DFT results

Ga2O3 with an amorphous structure, Ga atom (bonded to 5 O at 1.87 to 2.01 Å) (the higher in coupling of 2 such), no defects, quench #2 by HSE06 on r2SCAN geometries (remark: such values missed their lab check; a learned potential made the glass) => ⁷¹Ga NMR quadrupolar coupling parameter C_Q 23.4 MHz